Calculated properties

crystal; theory; remark; Ta-C distance in the transition state (breaking bond) [Å]; magnitude of the transition state's imaginary frequency (rigid slab) [cm-1]; net Bader charge on the adsorbate in the transition state [e]; zero-point correction to the forward barrier [eV]
reaction Ta(cyclo[CCHCHCHCH])(Cp)* → Ta(Cp)* + cyclo[CCHCHCHCH]* on N-terminated ε-TaN(10-11); rev-vdW-DF2; a much lower path may exist; 2.79; 77; -0.23; -0.02